Simulation summary

[RPBE ΔSCF on r²SCAN+rVV10 geometries] bare (110)-oriented tantalum surface, surface Ta atom (bonded to 10 Ta, and to O of the adsorbate; 0.1 Å above the adsorbate-free surface's top heavy atom; Ta-Ta 2.76 to 3.51 Å, Ta-adsorbate O 2.44 Å) beside intact adsorbed hexafluoroacetylacetone (enol), adsorbed at an areal density of 0.81/nm² (remark: its lab check passed, but had no case like this): BE(Ta 4f7/2) relative to the Fermi edge with single-line experimental calibration = 22.03 eV, tantalum 4f7/2 core-electron binding energy shift (ΔCEBE) from the same level in the substrate = 0.47 eV